According to HSE06 with spin-orbit coupling where it matters, at 300 K, orthorhombic Pr3SbO7 (Cmcm, no. 63) (remark: without spin-orbit coupling) has a HSE06 electron DOS mass of 0.52 mₑ. According to rev-vdW-DF2, 2H-tungsten(IV) sulfide has an interlayer sliding barrier of 2.70 meV/Å^2 and a sliding energy barrier (higher value if there are two interlayer gaps) of 2.70 meV/Å^2.